DFT results

* Bi atom inserted into amorphous La$_2$O$_3$, q = +2, midgap Fermi level, mean over the most stable site in each supercell: r²SCAN (remark: not checked against measurements; a learned potential made the glass; an electronic state is unsure; the glass settled further in some cells) solution energy with bulk bismuth as the reference state 0.57 eV, solution energy relative to a free bismuth atom -1.71 eV
* W atom inserted into amorphous HfO$_2$, q = +5, midgap Fermi level, mean over the most stable site in each supercell: DD-PBE0 on r2SCAN geometries (remark: not checked against measurements; a learned potential made the glass) solution energy relative to a free tungsten atom -7.13 eV
* an extra Ni atom in amorphous Ta2O5, charge +3, Fermi level at mid-gap, mean over cells' lowest sites: DD-PBE0 on r2SCAN geometries (remark: not checked against measurements; a learned potential made the glass) solution energy relative to a free nickel atom -3.49 eV
* AlTiN$_2$ [I4$_1$/amd], Cl interstitial defect, preferred site, Cl chemical potential from Cl$_2$(g): PBEsol on rescaled r2SCAN geometries (remark: not checked against measurements; the small cell strains the interstitial, raising its energy) solution energy E$_{sol}$ excluding zero-point energy 7.05 eV, E$_{sol}$ incl. r2SCAN ZPE 7.09 eV
* B-doped silica glass with B/Si = 4/15 (simulated as Si$_{30}$B$_8$O$_{72}$), one N2 molecule, most favorable site in one cell, center to nearest glass atom 3.21 Å before insertion, shortest contact after insertion 3.11 Å for N–B: r2SCAN+rVV10 (remark: not checked against measurements; the glass is a bond-switching model) binding energy of the dissolved species in the host (free gas as zero, negative if bound) -0.32 eV, change in zero-point energy on dissolution 0.02 eV
* RhSi [Pnma], Ca substitutional on Rh, element-rich limits at μ$_i$ = μ$_i$(pure element) or where a vacancy formation energy reaches zero, other compounds neglected: RPBE on r2SCAN geometries (remark: not checked against measurements) dissolution energy of Ca from bulk Ca (Rh-rich) 3.41 eV, dissolution energy of Ca from bulk Ca (Si-rich) 1.83 eV
* Ag atom inserted into amorphous Ni$_{50}$Ta$_{50}$, relaxed from the largest voids, site-averaged: RPBE on r2SCAN geometries (remark: not checked against measurements; a learned potential made the glass) solution energy with bulk silver as the reference state 1.53 eV, E$_{sol}$ at the saddle point of the easiest hop, referenced to bulk Ag 3.23 eV
* NbB2 [P6/mmm], Ge on Nb's site: PBEsol on r2SCAN geometries (remark: not checked against measurements) solution energy of Ge relative to bulk Ge and bulk Nb 5.07 eV
* Ti3SiC2 [P63/mmc], In on C's site: RPBE on r2SCAN geometries (remark: not checked against measurements) dissolution energy of In with bulk In and diamond as reference states 7.41 eV
* AuAl2 [Fm-3m], Zn on Al's site, rich limits set by the pure elements or spontaneous vacancies, ignoring other compounds: r²SCAN (remark: not checked against measurements) dissolution energy of Zn from bulk Zn (Au-rich) -0.20 eV, dissolution energy of Zn from bulk Zn (Al-rich) 0.53 eV
* NbSi2 [P6222], Co on Si's site: optB86b-vdW on r2SCAN geometries (remark: not checked against measurements) solution energy of Co relative to bulk Co and bulk Si 1.39 eV
* TiSi$_2$ [Fddd], Sc substitutional on Ti: RPBE on r2SCAN geometries (remark: not checked against measurements) solution energy of Sc relative to bulk Sc and bulk Ti 0.80 eV
* AlRu [Pm$\bar{3}$m], Sc substitutional on Ru, element-rich limits at μ$_i$ = μ$_i$(pure element) or where a vacancy formation energy reaches zero, other compounds neglected: PBEsol on r2SCAN geometries (remark: not checked against measurements) dissolution energy of Sc from bulk Sc (Ru-rich) 0.37 eV, dissolution energy of Sc from bulk Sc (Al-rich) -0.89 eV
* TaN [P$\bar{6}$2m], Os interstitial defect: optB86b-vdW on r2SCAN geometries (remark: not checked against measurements; may not be converged with the cell's size) E$_{sol}$(Os) vs. bulk Os 8.54 eV
* amorphous-phase ZnSnO$_3$, one H2 molecule, most favorable site in one cell, center to nearest glass atom 2.32 Å before insertion, shortest contact after insertion 2.23 Å for H–O: rev-vdW-DF2 on r2SCAN+rVV10 geometries (remark: not checked against measurements; a learned potential made the glass; for the intact gas, which may also react with the glass) binding energy of the dissolved species in the host (free gas as zero, negative if bound) 0.37 eV
* HfB2 [P6/mmm], O trapped at a vacancy of B, O next to 1 B, including the vacancy's formation, O taken from H2O with release of H2, removed B referred to the pure element: PBEsol on rescaled r2SCAN geometries (remark: not checked against measurements) solution energy E$_{sol}$ excluding zero-point energy 4.50 eV, E$_{sol}$ incl. r2SCAN ZPE 4.29 eV